* In-site Sn with added F close to the a-HfO$_2$/a-In$_2$O$_3$ interface, a-In$_2$O$_3$ side of interface 1, d = 0.3 Å: TASK (remark: one site in one model; shallow levels aren't counted; includes a wider rearrangement of the stack; its depth differs with its charge) lowest-formation-energy charge state with the Fermi level at the valence band edge of amorphous In$_2$O$_3$ 2 e, q(E$_F$ = E$_{CBM}$), a-In$_2$O$_3$ 0.00 e